Compound, System, Theory, Remark, Maximum energy along the proposed path relative to the separately adsorbed products [eV]
Si2H6(ads) → 2 SiH3(ads) on CoSi2(111) (Si-terminated) with a preadsorbed Cl coverage of 9.9 nm⁻², lateral cell area: 1.12 nm², r2SCAN+rVV10//rev-vdW-DF2, "the same calculation in rev-vdW-DF2 missed its lab check on clean surfaces' barriers; the surface itself rearranges; the layer rearranges into a lower form than its reference; an adsorbed state may be short-lived; the layer has a lower arrangement that the search missed; the layer rearranges into a higher form than its reference, and a lower one may exist; may include a further rebuilding of the surface; no saddle, and the path may rise further", 2.39